DFT results

formula & system & functional & remark & result \\
\hline
methylated amorphous SiO$_{2}$ with 2.8 Si-CH$_{3}$/nm² and 1.4 OH/nm² (model of SiOCH) & reaction [C2H3O2]* + Ru(dmpd)2 → dmpd* + [C2H3O2]Ru(dmpd) (Ru(dmpd)2 = bis(2,4-dimethylpentadienyl)ruthenium) at a full inhibitor layer of acetic acid (bound by AcOH + OH* → C2H3O2* + H2O; 0.7 per nm²), 1.45 nm² cell, gas at 10 Pa & transition-state theory on HSE06-D3(BJ)//r2SCAN+rVV10 & not checked against measurements; a higher saddle may lie on the way; a spectator ligand has slipped on or left its metal; from a constrained structure, not a true saddle; one patch of a glass that a learned potential made; the slab may have a lower form; with estimated vibrations & log10(k/s⁻¹) from the adsorbed state at 250 °C -23.8 \\
H_O in a-InGaZnO$_{4}$ (cooling rate 3 K/ps) & mean over sites & r²SCAN & a learned potential made the glass; not checked against measurements & ΔE per H for filling the vacancy from H$_{2}$(g), q = 0 (empty) → +1 (filled), E$_{F}$ = E$_{CBM}$ (negative = favorable) -0.58 eV; ΔE per H for filling the vacancy from H$_{2}$(g), q = +2 (empty) → +1 (filled), E$_{F}$ = E$_{CBM}$ (negative = favorable) -0.49 eV \\